Calculated properties

PBEsol run on β-FeP4 (C2/c, #15), -4.5% (001) biaxial strain, out-of-plane dimension fixed finished: m_h* (harmonic average over directions) = 0.701 m₀, strain energy = 89.22 meV per atom, avg. in-plane stress (+ = tension) = -24.83 GPa
PBEsol run on Al3P2As (P3m1, #156) finished: m_h* (harmonic average over directions) = 0.301 m₀, G_VRH = 43.26 GPa, isotropic Young's modulus in the Voigt–Reuss–Hill (VRH) scheme = 109.8 GPa, elastic stiffness c11 = 145.3 GPa, elastic stiffness c12 = 50.68 GPa